HSE06 run on ScGa11Ge6O30 (No. 1) (remark: doubtful: it includes the strain energy of another functional's geometry) finished: E_mix (ref. Sc2GeO5 and Ga2GeO5, both C2/c) = 8.241 meV atom⁻¹